Calculated properties

MgB$_{2}$C$_{2}$ (space group Pnnm)
functional: DD-r2SCANH
computed E$_{gap}$: 2.35 eV

half-Heusler MgAgSb
functional: HSE06 hybrid DFT
computed smallest direct band-gap energy E$_{g}$,dir: 0.92 eV

lanthanum lutetium sulfide (LaLuS$_{3}$) (space group Cmcm)
functional: r2SCAN+rVV10
mean atomic volume: 23.3 Å³/atom

lanthanum iridium boride (La$_{2}$Ir$_{5}$B$_{2}$) (space group R-3m)
functional: r2SCAN meta-GGA
magnetic moment: 0.00 Bohr magnetons per atom

SnAs$_{2}$S$_{5}$ (space group C2)
functional: DFT (PBE)
mean atomic volume: 38.7 Å³/atom

Sr-Pd-Al compound SrPdAl$_{2}$ (space group Cmcm)
functional: r2SCAN meta-GGA
mean atomic volume: 22.5 Å³/atom

cobalt chromium silicide (Co$_{2}$CrSi) (space group Fm-3m)
functional: DFT (PBE)
mean atomic volume: 11.2 Å³/atom

CdP$_{8}$Te (space group P2)
functional: r2SCAN+rVV10
E$_{form}$: -0.07 eV/atom